First-principles data

* amorphous InGaZnO4 of low density (5.24 g/cm³), O atom (bonded to 2 In and 1 Ga; 2.09 Å from the defect) at interstitial H (charge -1; as a hydroxyl; nearest metals Zn at 2.7 Å, In at 2.7 Å, Ga at 3.0 Å, Ga at 3.1 Å and In at 3.2 Å): DFT-r2SCAN (remark: not checked against measurements; a learned potential made the glass; metals trap two of the electrons, and in HSE06 such forms are almost never as stable as charge +1; includes a lasting rearrangement of the glass; without the cell's charged background, about 0.2 eV higher per unit of positive charge; with the core hole its sign may differ) O 1s binding energy shift without final-state effects, relative to the O average in the defect-free film 0.20 eV, O 1s binding energy shift without final-state effects, relative to the same atom in the absence of the defect 0.37 eV